First-principles data

Compound; Symmetry; Case; Functional; Mean outward shift of the defect site's first shell of neighbours [Å]; Largest shift of a host atom [Å]
monoclinic CsKIn2I4; P2/m, #10; neutral K-on-In antisite (K_In) (site 2 of 2), 32-atom cell; r2SCAN; 0.004; 0.010
Ga3Al5P5As3; Cm; neutral P vacancy (site 4 of 5), 32-atom cell; r2SCAN; -0.133; 0.451
monoclinic Cd5HgSe4Te2; Cm, #8; neutral vacant Te site (Va_Te) (next to 3 Cd and 1 Hg), 36-atom cell; HSE06; -0.238; 1.782
rhombohedral Hf3Ru4Al; R-3m, #166; neutral vacant Ru site (Va_Ru) (14-fold site), 32-atom cell; r2SCAN; -0.012; 0.045
HfTa4Nb2C7; P-1; neutral Nb vacancy, 28-atom cell; r2SCAN; 0.058; 0.113
tetragonal SrCa3Mg4; P4/mmm, #123; neutral Ca-on-Sr antisite (Ca_Sr), 32-atom cell; r2SCAN; -0.067; 0.067
rhombohedral Pb4SSe2Te; R3m, #160; neutral vacant Pb site (Va_Pb) (next to 6 Se), 32-atom cell; r2SCAN; 0.101; 0.131
Y4Ge7; P21; neutral Ge vacancy (site 4 of 4), 44-atom cell; r2SCAN; -0.882; 1.949
monoclinic NaAuO2; P2_1/m, #11; neutral vacant Au site (Va_Au), 32-atom cell; PBEsol; 0.184; 0.333
tetragonal LiLa2CuO2S2; P-4m2, #115; neutral vacant Cu site (Va_Cu), 32-atom cell; PBEsol; 0.113; 0.123
tetragonal InAl4Sb5; I-4m2, #119; neutral vacant Sb site (Va_Sb) (site 3 of 3), 30-atom cell; r2SCAN; -0.233; 1.032
monoclinic MgCd2Zn3Te6; Cm, #8; neutral vacant Zn site (Va_Zn) (site 3 of 3), 36-atom cell; r2SCAN; -0.053; 0.236